tetragonal ordered SrCu<sub>2</sub>Ge<sub>1.5</sub>Si<sub>0.5</sub> (P-4m2)
functional: r2SCAN
states at the Fermi level: 0.38 per eV per atom

orthorhombic La<sub>3</sub>Rh<sub>2</sub>Zn<sub>2</sub>Si<sub>4</sub> (Immm)
functional: r2SCAN
elastic constant (C11): 200 GPa
elastic constant (C12): 68.1 GPa
elastic constant (C13): 60.4 GPa
elastic constant (C22): 162 GPa
elastic constant (C23): 76.9 GPa
elastic constant (C33): 168 GPa

monoclinic Na<sub>3</sub>LiCrSbO<sub>6</sub> (C2)
functional: r²SCAN+U
electron mass (at 6° from a): 0.52 m_e
electron mass (along b): 0.53 m_e
electron mass (at 6° from the normal to the ab plane): 0.62 m_e

monoclinic Bi<sub>3</sub>ScS<sub>6</sub> (P2<sub>1</sub>/m)
functional: r²SCAN+rVV10
energy of formation: -0.81 eV/atom

monoclinic AgNi(SO<sub>4</sub>)<sub>2</sub> (C2/m)
functional: r²SCAN+U shifted to the HSE06 gap
refractive index at long wavelengths: 2.11
electronic permittivity: 4.45
refractive index at 589 nm: 2.05
birefringence at long wavelengths: 0.386
birefringence at 589 nm: 1.203
onset of direct absorption at 1 per μm: 1.50 eV

monoclinic K<sub>3</sub>In(AsO<sub>4</sub>)<sub>2</sub> (C2/m)
functional: r2SCAN
mean electron mass: 0.48 m_e

tetragonal CaCu<sub>2</sub>Ge<sub>2</sub> (P4/nmm)
functional: r2SCAN
mean Bader charge (Ca): 1.41 e
mean Bader charge (Cu): -0.27 e
mean Bader charge (Ge): -0.44 e

VIr7 (Fm-3m)
functional: r2SCAN
plasma frequency: 7.44 eV
rms Fermi velocity: 6.68 ×10⁵ m/s
resistivity times mean free path: 6.59 ×10⁻¹⁶ Ω m²
spin polarisation of current: 3 %

hexagonal ScAu<sub>2</sub>Zn<sub>3</sub> (P6/mmm)
functional: r2SCAN
interband ε2 (3 eV): 15
interband ε2 (5 eV): 7.6

orthorhombic ordered Ga<sub>0.5</sub>Al<sub>0.5</sub>N (Pmc2<sub>1</sub>)
functional: r2SCAN
distance to the next valence band: 0.00 eV

orthorhombic AgBiCo<sub>2</sub>F<sub>8</sub> (Cmmm)
functional: r²SCAN+U
field gradient Vzz (Ag): 7.42 ×10²¹ V/m²
field gradient's asymmetry (Ag): 0.70
field gradient Vzz (Bi): -9.44 ×10²¹ V/m²
field gradient's asymmetry (Bi): 0.81
quadrupole coupling size (Bi): 96.3 MHz
highest NQR line (Bi): 15.2 MHz

monoclinic Ni<sub>3</sub>PtO<sub>2</sub>(BO<sub>3</sub>)<sub>2</sub> (C2/m)
functional: r²SCAN+U
field gradient Vzz (B): 2.71 ×10²¹ V/m²
field gradient's asymmetry (B): 0.64
quadrupole coupling size (B): 2.66 MHz
highest NQR line (B): 1.42 MHz

tetragonal Sc<sub>2</sub>Mn<sub>3</sub>RhSi<sub>4</sub> (P-4m2)
functional: r2SCAN
plasma frequency: 2.51 eV
rms Fermi velocity: 3.26 ×10⁵ m/s
resistivity times mean free path: 28.0 ×10⁻¹⁶ Ω m²
lowest plasma frequency: 2.50 eV
highest plasma frequency: 2.52 eV
resistivity times mean free path along best axis: 26.7 ×10⁻¹⁶ Ω m²

KReF8 (P4/nmm)
functional: r²SCAN shifted to the HSE06 gap
refractive index at long wavelengths: 1.69
electronic permittivity: 2.86
refractive index at 589 nm: 1.72
birefringence at long wavelengths: 0.047
birefringence at 589 nm: 0.048
Abbe number: 28

monoclinic SrPdAu (C2/m)
functional: r2SCAN
interband ε2 (0.5 eV): 18
interband ε2 (0.75 eV): 14
interband ε2 (1 eV): 13
interband ε2 (1.25 eV): 13
interband ε2 (1.5 eV): 13
interband ε2 (2 eV): 14

triclinic C<sub>34</sub>H<sub>44</sub> (P-1)
functional: r²SCAN+rVV10
hole mass (at 2° from a): 8.4 m_e
hole mass (at 7° from b): 28 m_e

triclinic C<sub>10</sub>H<sub>11</sub>NO<sub>3</sub>S (P-1)
functional: r²SCAN+SOC
valence spin splitting: 0.00 meV
valence spin splitting coefficient α: 0.00 eV Å
conduction spin splitting: 0.00 meV
conduction spin splitting coefficient α: 0.00 eV Å

monoclinic RhIr<sub>2</sub>Te<sub>6</sub> (C2/m)
functional: r2SCAN
permittivity at 633 nm (ε1): 16
permittivity at 633 nm (ε2): 18

monoclinic PaLi2RbBr8 (C2/m)
functional: r²SCAN+rVV10
energy of formation: -1.63 eV/atom

KV(CO3)(PO4) (P21)
functional: r²SCAN+U
computed least direct gap: 1.63 eV

triclinic C<sub>11</sub>H<sub>17</sub>FN<sub>8</sub>O<sub>3</sub> (P-1)
functional: r²SCAN+rVV10
mean electron mass: 12.00 m_e

tetragonal Hf<sub>4</sub>VIr<sub>3</sub> (I4/mmm)
functional: r2SCAN
permittivity at 633 nm (ε1): 5.4
permittivity at 633 nm (ε2): 22

monoclinic Li<sub>2</sub>Co(CO<sub>3</sub>)<sub>2</sub> (P2<sub>1</sub>/c)
functional: r²SCAN+U
energy of formation: -1.78 eV/atom

orthorhombic CaRhAu (Imma)
functional: r2SCAN
interband ε2 (3 eV): 9.5
interband ε2 (5 eV): 4.5